Br1 Cl1 Ge1 in Pmn21; optB88-vdW, at 0 K, by one route; spontaneous polarization: 13.4 μC/cm²
Na3YF6 in R3; r²SCAN, at 0 K, by one route; spontaneous polarization: 28.4 μC/cm²
F6 Mn1 Sn2 in Ccc2; r²SCAN, at 0 K, by one route; spontaneous polarization: 48.1 μC/cm²
Nb2 Se9 in P-1; r²SCAN+rVV10, at 0 K, by one route; spontaneous polarization: 0.0 μC/cm²